With r2SCAN+rVV10 with HSE06 band edges, we obtain for In2Se3-down on phosphorene a CBM of the top layer relative to the bottom layer of -0.162 eV.
With r2SCAN+rVV10 with HSE06 band edges, we obtain for CdBr2 on WSe2 a CBM of the top layer relative to the bottom layer of -0.0133 eV.
Calculations on a bilayer with SrFI on top of PtTeS with r2SCAN+rVV10 with HSE06 band edges yield a CBM of the top layer relative to the bottom layer of 3.42 eV.
Calculations on a bilayer with PbI2 on top of PtSTe with r2SCAN+rVV10 with HSE06 band edges yield a CBM of the top layer relative to the bottom layer of -0.511 eV.
Calculations on Mo0.5W0.5Te2 on ZrNCl with r2SCAN+rVV10 with HSE06 band edges yield a CBM of the top layer relative to the bottom layer of 0.959 eV.
Calculations on HfNCl on MoS2 with r2SCAN+rVV10 with HSE06 band edges yield a CBM of the top layer relative to the bottom layer of 0.0745 eV.
Calculations on a bilayer with YOBr on top of W0.5Mo0.5Te2 with r2SCAN+rVV10 with HSE06 band edges yield a CBM of the top layer relative to the bottom layer of 1.46 eV.
With r2SCAN+rVV10 with HSE06 band edges, we obtain for LaOBr on BiOI a CBM of the top layer relative to the bottom layer of 2.42 eV.
Calculations on a bilayer with CdBr2 on top of HfS2 with r2SCAN+rVV10 with HSE06 band edges yield a CBM of the top layer relative to the bottom layer of 1.35 eV.
With r2SCAN+rVV10 with HSE06 band edges, we obtain for a bilayer with MoSeS on top of MoTe2 a CBM of the top layer relative to the bottom layer of -0.573 eV.
Calculations on a bilayer with SnO on top of MgAl2Se4 with r2SCAN+rVV10 with HSE06 band edges yield a CBM of the top layer relative to the bottom layer of 1.13 eV.
With r2SCAN+rVV10 with HSE06 band edges, we obtain for a bilayer with HfS2 on top of MoTe2 a CBM of the top layer relative to the bottom layer of -1.04 eV.
Calculations on a bilayer with YOBr on top of HfS3 with r2SCAN+rVV10 with HSE06 band edges yield a CBM of the top layer relative to the bottom layer of 2.47 eV.
Calculations on a bilayer with SnSe2 on top of PtSe2 with r2SCAN+rVV10 with HSE06 band edges yield a CBM of the top layer relative to the bottom layer of -0.967 eV.
With r2SCAN+rVV10 with HSE06 band edges, we obtain for a bilayer with Mg(OH)2 on top of WSSe a CBM of the top layer relative to the bottom layer of 2.31 eV.
Calculations on a bilayer with HfSe2 on top of W0.75Mo0.25S2 with r2SCAN+rVV10 with HSE06 band edges yield a CBM of the top layer relative to the bottom layer of -0.821 eV.
Calculations on MoTeSe on Mo0.5W0.5Se2 with r2SCAN+rVV10 with HSE06 band edges yield a CBM of the top layer relative to the bottom layer of -0.480 eV.
Calculations on a bilayer with MgPSe3 on top of BiOBr with r2SCAN+rVV10 with HSE06 band edges yield a CBM of the top layer relative to the bottom layer of 1.32 eV.
With r2SCAN+rVV10 with HSE06 band edges, we obtain for a bilayer with WSi2N4 on top of ZnPS3 a CBM of the top layer relative to the bottom layer of 0.381 eV.
With r2SCAN+rVV10 with HSE06 band edges, we obtain for a bilayer with CH on top of W0.75Mo0.25Te2 a CBM of the top layer relative to the bottom layer of 2.51 eV.
Calculations on YOI on Bi2Se3 with r2SCAN+rVV10 with HSE06 band edges yield a CBM of the top layer relative to the bottom layer of 2.97 eV.
Calculations on a bilayer with PtTeSe on top of PdSe2 with r2SCAN+rVV10 with HSE06 band edges yield a CBM of the top layer relative to the bottom layer of -0.703 eV.
Calculations on a bilayer with YOI on top of BiOBr with r2SCAN+rVV10 with HSE06 band edges yield a CBM of the top layer relative to the bottom layer of 2.46 eV.
Calculations on a bilayer with InOBr on top of InSe with r2SCAN+rVV10 with HSE06 band edges yield a CBM of the top layer relative to the bottom layer of -0.213 eV.
With r2SCAN+rVV10 with HSE06 band edges, we obtain for a bilayer with MoSSe on top of PtSeTe a CBM of the top layer relative to the bottom layer of 0.0956 eV.
With r2SCAN+rVV10 with HSE06 band edges, we obtain for a bilayer with WSeS on top of HfNBr a CBM of the top layer relative to the bottom layer of 0.0191 eV.
Calculations on a bilayer with GeH on top of WSe2 with r2SCAN+rVV10 with HSE06 band edges yield a CBM of the top layer relative to the bottom layer of 0.356 eV.
With r2SCAN+rVV10 with HSE06 band edges, we obtain for a bilayer with MgI2 on top of MgAl2S4 a CBM of the top layer relative to the bottom layer of 0.424 eV.
Calculations on a bilayer with SnSe on top of MoS2 with r2SCAN+rVV10 with HSE06 band edges yield a CBM of the top layer relative to the bottom layer of 0.809 eV.
With r2SCAN+rVV10 with HSE06 band edges, we obtain for a bilayer with ZrSeS on top of PdSe2 a CBM of the top layer relative to the bottom layer of -1.08 eV.
Calculations on a bilayer with SnSe2 on top of PdS2 with r2SCAN+rVV10 with HSE06 band edges yield a CBM of the top layer relative to the bottom layer of -1.03 eV.
Calculations on a bilayer with phosphorene on top of WSTe with r2SCAN+rVV10 with HSE06 band edges yield a CBM of the top layer relative to the bottom layer of -0.788 eV.